First-principles data

- LiNiMnO4 (space group Imma): HSE calculated bandgap 2.15 eV
- Cd5OS4 (space group I-4m2): HSE calculated bandgap 1.80 eV
- Mn2CoIn (space group Imm2): r²SCAN calculated bandgap 0.00 eV
- RhPdSn (space group Pnma): r²SCAN calculated bandgap 0.00 eV
- HfOS (hafnium oxysulfide) (space group P213): HSE calculated bandgap 3.99 eV
- Cs4KHg3F12 (space group Im-3m): r²SCAN calculated bandgap 0.00 eV
- LiPbCl3 (space group Cmcm): HSE calculated bandgap 4.73 eV
- Pt2TlBi (space group P-6m2): HSE06 with spin-orbit coupling calculated bandgap 0.00 eV